Simulation summary

the gas-phase dissociative electron attachment e⁻ + CrBr2 → CrBr + Br⁻
functional: PBE0-D3(BJ)//ωB97X-D3(BJ)
remark: not checked against measurements
E_th (thermochemical, 0 K): -0.12 eV

the gas-phase dissociative electron attachment e⁻ + PhNHMe → C7H8N (SMILES C[N]c1ccccc1) + H⁻, parent molecule: N-methylaniline
functional: r2SCAN-D4//ωB97X-D3(BJ)
remark: not checked against measurements
E_th (thermochemical, 0 K): 2.88 eV